r2SCAN+rVV10 with HSE06 band edges run on film of NbIr(100) (P4/mmm) on MgSe2(110) (Pa-3) (remark: this method failed a lab check: a barrier's change between two metals on one substrate) finished: electron barrier = 1.16 eV, hole barrier = 1.50 eV